Within r2SCAN, monoclinic Sc2InGaN4 (010) [No. 11] (6.3 Å film) is found to have a calculated minimum vertical band gap of 1.044 eV.
Within HSE06@PBE, a two-dimensional structure of trigonal In2SeS [No. 164] (1 layer) is found to have a calculated minimum vertical band gap of 2.522 eV.
hexagonal Al2CO (aluminium monoxycarbide) [No. 187] was studied in HSE06@PBE, where its calculated minimum vertical band gap equals 3.028 eV.
A two-dimensional structure of 3R-moly disulfide [No. 160] (2 layers) was studied in PBE0@PBE, where its calculated minimum vertical band gap equals 2.877 eV.